{"compound": "HCOOH* → HCO* + OH* on Ru(0001) precovered with 11.8 F atoms/nm²", "system": "simulation cell of 1.02 nm² in the surface plane", "method": "optB88-vdW//rev-vdW-DF2", "remark": "the same calculation in rev-vdW-DF2 missed its lab check on clean surfaces' barriers; the barrier may be too high, as the path starts above the reactants' lowest state", "intrinsic activation energy of the surface step, from the adsorbed reactant [eV]": 2.12, "reverse Ea relative to isolated adsorbed products [eV]": 0.43, "apparent activation barrier, referenced to the gas-phase reactant [eV]": 0.70, "ETS(covered) − ETS(clean), both relative to the gas phase [eV]": 1.31}
{"compound": "reaction Ru(EtCp)2* → Ru(EtCp)* + (EtCp)* on Al-terminated RuAl(100) precovered with 2.5 CH3 per nm²", "system": "simulation cell of 1.61 nm² in the surface plane", "method": "optB88-vdW//rev-vdW-DF2", "remark": "the same calculation in rev-vdW-DF2 missed its lab check on clean surfaces' barriers; the saddle has no imaginary mode on a rigid slab; DFT didn't follow the whole path", "intrinsic activation energy of the surface step, from the adsorbed reactant [eV]": 2.27, "apparent activation barrier, referenced to the gas-phase reactant [eV]": 1.02}
{"compound": "reaction SiH3CH3* → CH3* + SiH3* on Si-terminated C54-TiSi2(111) precovered with 10.3 CH3 per nm²", "system": "simulation cell of 1.36 nm² in the surface plane", "method": "r²SCAN+rVV10//rev-vdW-DF2", "remark": "the same calculation in rev-vdW-DF2 missed its lab check on clean surfaces' barriers; the surface itself rearranges; the layer rearranges into a lower form than its reference; the layer has a lower arrangement that the search missed; counts from the reactant's rearranged layer; may include a further rebuilding of the surface; the barrier may be too low, as DFT didn't follow the whole path", "intrinsic activation energy of the surface step, from the adsorbed reactant [eV]": 3.09}
{"compound": "reaction Sc(cyclo[C(CH2)CHCHCHCH])(MeCp)* → Sc(MeCp)* + cyclo[C(CH2)CHCHCHCH]* on Sc/Si-terminated ScSi(010) (axes c < a < b)", "method": "rev-vdW-DF2", "remark": "this method missed its lab check; DFT didn't follow the whole path", "intrinsic activation energy of the surface step, from the adsorbed reactant [eV]": 1.62}
{"compound": "the reaction SiHCl3* → SiCl3* + H* on Co/Si-terminated CoSi(100) precovered with 2.6 acac per nm²", "system": "1.56 nm² cell, acac: acetylacetonate", "method": "rev-vdW-DF2", "remark": "this method missed its lab check on clean surfaces' barriers; a lower path may have been missed; DFT didn't follow the whole path", "intrinsic activation energy of the surface step, from the adsorbed reactant [eV]": 0.97, "apparent activation barrier, referenced to the gas-phase reactant [eV]": 0.44}
{"compound": "reaction AlH2(dmap)* → AlH2* + dmap* on Al-terminated NiAl(100)", "system": "dmap: 1-dimethylamino-2-propoxide", "method": "optB88-vdW//rev-vdW-DF2", "remark": "the same calculation in rev-vdW-DF2 missed its lab check; only an estimate, as no saddle converged", "intrinsic activation energy of the surface step, from the adsorbed reactant [eV]": 1.65, "apparent activation barrier, referenced to the gas-phase reactant [eV]": -1.64}
{"compound": "reaction Ir(Cp)* → Ir* + (Cp)* on Ir(111) precovered with 3.9 N per nm²", "system": "simulation cell of 1.03 nm² in the surface plane", "method": "RPBE//rev-vdW-DF2", "remark": "DFT didn't follow the whole path", "intrinsic activation energy of the surface step, from the adsorbed reactant [eV]": 2.38, "reverse Ea relative to isolated adsorbed products [eV]": 0.57, "ETS(covered) − ETS(clean), both relative to the gas phase [eV]": 0.71}
{"compound": "the reaction Al(CH3)2Cl* → Al(CH3)2* + Cl* on Al-terminated Al3Ti(110) precovered with 17.1 Al per nm²", "system": "1.4 nm² cell", "method": "r²SCAN+rVV10//rev-vdW-DF2", "remark": "the same calculation in rev-vdW-DF2 missed its lab check on clean surfaces' barriers", "intrinsic activation energy of the surface step, from the adsorbed reactant [eV]": 0.34, "apparent activation barrier, referenced to the gas-phase reactant [eV]": -0.56}
{"compound": "the reaction MoCl4* → MoCl3* + Cl* on Mo(321) precovered with 5.4 Al per nm²", "system": "1.11 nm² cell", "method": "RPBE//rev-vdW-DF2", "remark": "it may split as it lands", "intrinsic activation energy of the surface step, from the adsorbed reactant [eV]": 0.12}
{"compound": "Cl abstraction from adsorbed SiCl3OC(CH3)(CHC(CH3)(O)), giving SiCl2OC(CH3)(CHC(CH3)(O))* + Cl*, on Co/Si-terminated CoSi2(110)", "method": "rev-vdW-DF2", "remark": "this method missed its lab check; a lower, chelated state may have been missed; DFT didn't follow the whole path", "intrinsic activation energy of the surface step, from the adsorbed reactant [eV]": 0.48}
{"compound": "surface reaction TaBr(a) → Ta(a) + Br(a) over Al-terminated Al3Ta(110) precovered by Ta at 17.9 per nm²", "system": "simulation cell of 1.4 nm² in the surface plane", "method": "optB88-vdW//rev-vdW-DF2", "remark": "the same calculation in rev-vdW-DF2 missed its lab check on clean surfaces' barriers", "intrinsic activation energy of the surface step, from the adsorbed reactant [eV]": 0.04, "reverse Ea relative to isolated adsorbed products [eV]": 0.34, "ETS(covered) − ETS(clean), both relative to the gas phase [eV]": -3.01}
{"compound": "the reaction Al(CH3)3* → Al(CH3)2* + CH3* on Rh(111) precovered with 1.9 acac per nm²", "system": "1.57 nm² cell, acac: acetylacetonate", "method": "optB88-vdW//rev-vdW-DF2", "remark": "the same calculation in rev-vdW-DF2 missed its lab check on clean surfaces' barriers; an adsorbed state may be short-lived", "intrinsic activation energy of the surface step, from the adsorbed reactant [eV]": 0.06}
{"compound": "splitting of surface-bound SiH3N(CH3)2 into adsorbed SiH2N(CH3)2 and one hydrogen adatom on the silicon-terminated (111) face of NiSi2 precovered with 8.7 chlorine atoms per square nanometer", "system": "simulation cell of 1.15 nm² in the surface plane", "method": "r²SCAN+rVV10//rev-vdW-DF2", "remark": "the same calculation in rev-vdW-DF2 missed its lab check on clean surfaces' barriers; the surface itself rearranges; the layer rearranges into a higher form than its reference, and a lower one may exist", "intrinsic activation energy of the surface step, from the adsorbed reactant [eV]": 1.38, "apparent activation barrier, referenced to the gas-phase reactant [eV]": 1.00}
{"compound": "reaction Zr(CH3CH(CH2)CH3)Cl3* → Zr(CH3C(CH2)CH3)Cl3* + H* on Al-terminated D023-ZrAl3(110)", "method": "rev-vdW-DF2", "remark": "this method missed its lab check; the barrier may be too low, as DFT didn't follow the whole path", "intrinsic activation energy of the surface step, from the adsorbed reactant [eV]": 0.48}
{"compound": "HCHO(ads) → CH2(ads) + O(ads) on Al/Cu-terminated θ-CuAl2(101)", "method": "rev-vdW-DF2", "remark": "this method missed its lab check", "intrinsic activation energy of the surface step, from the adsorbed reactant [eV]": 0.61, "apparent activation barrier, referenced to the gas-phase reactant [eV]": -0.99}
{"compound": "reaction Cu(hfac)(cod)* → Cu(CF3C(O)CC(CF3)O)(cod)* + H* on Al/Cu-terminated η2-CuAl(001) (axes b < c < a)", "system": "cod: 1,5-cyclooctadiene, hfac: hexafluoroacetylacetonate", "method": "RPBE//rev-vdW-DF2", "remark": "an adsorbed state has a lower form, perhaps behind a barrier; it probably has a faster way to split", "intrinsic activation energy of the surface step, from the adsorbed reactant [eV]": 2.79}
{"compound": "Hf(NH3)I4(ads) → Hf(NH3)I3(ads) + I(ads) on HfN(100) with mixed Hf/N termination", "method": "RPBE//rev-vdW-DF2", "intrinsic activation energy of the surface step, from the adsorbed reactant [eV]": 0.47}
{"compound": "AlH* → Al* + H* on Ni(111)", "method": "optB88-vdW//rev-vdW-DF2", "remark": "the same calculation in rev-vdW-DF2 missed its lab check; the saddle is mainly another motion than the bond's breaking", "intrinsic activation energy of the surface step, from the adsorbed reactant [eV]": 0.74}
{"compound": "splitting of surface-bound Si2H6 into adsorbed SiH3SiH2 and one hydrogen adatom on the silicon-terminated (10-12) face of TaSi2 precovered with 6.5 iodine atoms per square nanometer", "system": "simulation cell of 1.53 nm² in the surface plane", "method": "rev-vdW-DF2", "remark": "this method missed its lab check on clean surfaces' barriers; the surface itself rearranges; an adsorbed state may be short-lived; the layer rearranges into a higher form than its reference, and a lower one may exist; the search may have missed a lower arrangement of the layer", "intrinsic activation energy of the surface step, from the adsorbed reactant [eV]": 1.19, "reverse Ea relative to isolated adsorbed products [eV]": 0.40}
{"compound": "Si3H8* → SiH3SiH2SiH2* + H* elementary reaction on Si-terminated IrSi ((011) facet, axes b < a < c) with an Si precoverage of 7.6 per nm²", "system": "simulation cell of 1.57 nm² in the surface plane", "method": "r²SCAN+rVV10//rev-vdW-DF2", "remark": "the same calculation in rev-vdW-DF2 missed its lab check on clean surfaces' barriers", "intrinsic activation energy of the surface step, from the adsorbed reactant [eV]": 0.38, "reverse Ea relative to isolated adsorbed products [eV]": 1.65, "apparent activation barrier, referenced to the gas-phase reactant [eV]": -0.21}
{"compound": "surface reaction SiH2I(a) → SiHI(a) + H(a) on the Si termination of HfSi(210) (unit cell axes b < c < a)", "method": "r²SCAN+rVV10//rev-vdW-DF2", "remark": "the same calculation in rev-vdW-DF2 missed its lab check; the barrier may be far too high, as the path may not begin at the reactant's lowest pose", "intrinsic activation energy of the surface step, from the adsorbed reactant [eV]": 0.44}
{"compound": "SiH3N(CH3)2* dissociation to SiH2N(CH3)2* + H* on the Si-terminated (011) surface of MnP-type RhSi, axes ordered b < a < c, with a precoverage of 12.6 Si per nm²", "system": "simulation cell of 1.58 nm² in the surface plane", "method": "optB88-vdW//rev-vdW-DF2", "remark": "the same calculation in rev-vdW-DF2 missed its lab check on clean surfaces' barriers; the search may have missed a lower arrangement of the layer", "intrinsic activation energy of the surface step, from the adsorbed reactant [eV]": 0.45, "apparent activation barrier, referenced to the gas-phase reactant [eV]": -0.42}
{"compound": "SiH4* dissociation to SiH3* + H* over Si-precovered, Si-terminated NbSi2(10-12) (13.7 adatoms/nm²)", "system": "simulation cell of 1.53 nm² in the surface plane", "method": "r²SCAN+rVV10//rev-vdW-DF2", "remark": "the same calculation in rev-vdW-DF2 missed its lab check on clean surfaces' barriers; the layer has a lower arrangement that the search missed", "intrinsic activation energy of the surface step, from the adsorbed reactant [eV]": 0.56, "reverse Ea relative to isolated adsorbed products [eV]": 1.59, "apparent activation barrier, referenced to the gas-phase reactant [eV]": 0.29}
{"compound": "loss of one H atom from adsorbed CH3NCH2 to the surface, forming CH3NCH* and H*, on Si-terminated Mo5Si3(110)", "method": "RPBE//rev-vdW-DF2", "remark": "the barrier may be too low, as DFT didn't follow the whole path", "intrinsic activation energy of the surface step, from the adsorbed reactant [eV]": 1.13, "apparent activation barrier, referenced to the gas-phase reactant [eV]": -0.06}
{"compound": "reaction MoH2Cp2* → MoH2(cyclo[CCHCHCHCH])(Cp)* + H* on Si-terminated tetragonal MoSi2(112) precovered with 4.8 I per nm²", "system": "simulation cell of 1.65 nm² in the surface plane", "method": "optB88-vdW//rev-vdW-DF2", "remark": "the same calculation in rev-vdW-DF2 missed its lab check on clean surfaces' barriers; the surface itself rearranges; the layer rearranges into a higher form than its reference, and a lower one may exist", "intrinsic activation energy of the surface step, from the adsorbed reactant [eV]": 0.98, "ETS(covered) − ETS(clean), both relative to the gas phase [eV]": 0.20}